Simulation summary

Within VASP (PBE), B-doped Si(001) with −4% applied strain in As ambient (Δμ_As = −0.31 eV) is found to have a threshold chemical potential for clearing of -0.860 eV, a distance to the nearest phase boundary of 0.55 eV and a ΔE_seg of 0.728 eV.